First-principles data

DFT (r2SCAN) run on Sc5Mg2Rh2Pt (P4/mbm) finished: E_f = -0.69 eV per atom
r²SCAN+U run on Cu₈O₇ (No. 119) finished: E_f = -0.67 eV per atom
DFT (r2SCAN) run on K₂Fe₂CrSe₄ (No. 12) finished: E_f = -0.88 eV per atom
r²SCAN+U run on Li2Mn3F8 (P-1) finished: E_f = -3.00 eV per atom
r²SCAN+rVV10 run on Rb2YScTe4 (P2/m) finished: E_f = -1.56 eV per atom
r²SCAN+rVV10 run on Ba₂CaIn₂Bi₄ (No. 12) finished: E_f = -0.79 eV per atom
DFT (r2SCAN) run on Sc₈Rh₂Al (No. 44) finished: E_f = -0.47 eV per atom
DFT (r2SCAN) run on Sr₆Ga₂Al (No. 71) finished: E_f = -0.24 eV per atom
r²SCAN+rVV10 run on Cs3PaU2Te6 (C2/m) finished: E_f = -1.22 eV per atom
DFT (r2SCAN) run on BaP₂TeO₈ (No. 12) finished: E_f = -2.28 eV per atom
DFT (r2SCAN) run on TaH₂ (tantalum dihydride) (No. 225) finished: E_f = -0.11 eV per atom
r²SCAN+rVV10 run on TlPdPS₄ (No. 140) finished: E_f = -0.43 eV per atom